Calculated properties

With rev-vdW-DF2, we obtain for the transition state for diffusion of O into the Si-terminated hexagonal MoSi2(10-11) surface (Γ_O = 5.6 nm⁻² (4 atoms per cell), only the most weakly bound adatom displaced, between the most stable site 0–2.15 Å deep and the most stable site 2.15–4.3 Å deep) a signed vertical distance of O above the clean slab's top atoms of -3.34 angstrom, a shortest O–Si distance of 1.70 angstrom, a shortest O–Mo distance of 2.05 angstrom, a shortest distance from this oxygen atom to another oxygen atom of the layer of 4.53 angstrom and a Bader charge on O of -1.63 e. With rev-vdW-DF2, we obtain for the transition state for O penetration into the Pt(111) surface (weakest-bound atom of a 4.2 atoms/nm² O adlayer (2 per supercell), between its preferred adsorption site and its preferred subsurface site in the top 2.15 Å, others still adsorbed) a signed vertical distance of O above the clean slab's top atoms of 0.13 angstrom, a shortest O–Pt distance of 1.92 angstrom, a shortest distance from this oxygen atom to another oxygen atom of the layer of 3.87 angstrom and a Bader charge on O of -0.77 e. With rev-vdW-DF2, we obtain for the saddle-point geometry for O migrating into the stepped Ir(211) surface (weakest-bound atom of a 15.1 atoms/nm² O adlayer (11 per supercell), between its preferred adsorption site and its preferred subsurface site in the top 2.15 Å, others still adsorbed) a signed vertical distance of O above the clean slab's top atoms of -0.69 angstrom, a shortest O–Ir distance of 2.01 angstrom, a nearest O–O distance for the O atom of 2.36 angstrom, a shortest distance from this oxygen atom to another oxygen atom of the layer of 2.36 angstrom and a Bader charge on O of -0.84 e. With rev-vdW-DF2, we obtain for Sc-terminated ScSi(010) with O at the transition state for inward diffusion (axes c < a < b, 1.7 O atoms/nm², between its most stable site up to 2.15 Å deep and that 2.15 to 4.3 Å deep) (remark: run without spin, though it may be magnetic) a signed vertical distance of O above the clean slab's top atoms of -2.97 angstrom, a shortest O–Si distance of 1.74 angstrom, a shortest O–Sc distance of 2.09 angstrom and a Bader charge on O of -1.55 e. Calculations on the surface-bound O atom on the Al-terminated RuAl(100) slab (adsorbate density 5.6 O nm⁻² (4/cell), lowest-energy position of the weakest-bound atom, remaining adsorbates on the surface) with rev-vdW-DF2 yield a signed vertical distance of O above the clean slab's top atoms of 0.98 angstrom, a shortest O–Al distance of 1.79 angstrom, a shortest distance from this oxygen atom to another oxygen atom of the layer of 2.99 angstrom and a Bader charge on O of -1.48 e. Calculations on subsurface interstitial O under the Ni/Si-terminated NiSi(010) surface (axes b < a < c, the most weakly bound atom of an adsorbed layer of 10.4 O atoms/nm² (6 per cell), with the others left on the surface, most stable site 2.15 to 4.3 Å deep) with rev-vdW-DF2 yield a signed vertical distance of O above the clean slab's top atoms of -2.00 angstrom, a shortest O–Si distance of 1.74 angstrom, a shortest O–Ni distance of 1.92 angstrom, a shortest distance from this oxygen atom to another oxygen atom of the layer of 3.42 angstrom and a Bader charge on O of -1.53 e.